Calculated properties

At the r2SCAN on HSE06 geometries level, the C-vacancy pair (CO–VO) in sapphire (Al2O3) (charge +1, spin 1/2, about C1 symmetry, nucleus: C with 4 Al at 1.87 to 2.08 Å, part of the defect and with the most spin) (remark: in a test radical the isotropic part was over 25% off the all-electron value) shows a ¹³C Fermi contact term a of 95.5 MHz and a dipolar part of the ¹³C hyperfine interaction, (A∥ − A_iso)/2 of 67.0 MHz.
According to RPBE ΔSCF on r2SCAN+rVV10 geometries, an F atom (bonded to 3 Cu of the surface; one of 2 alike) of reacted NF3 (split into FN (on Cu) and 2 × F (on Cu)) on uncovered (111) face of copper (coverage 1.14 × 10¹⁴ cm⁻²) (remark: not checked against measurements; other products may be lower) has a BE(F 1s) + Φ(adsorbate-free surface) − BE(F 1s, F bonded to N in NF3 gas) of -6.97 eV.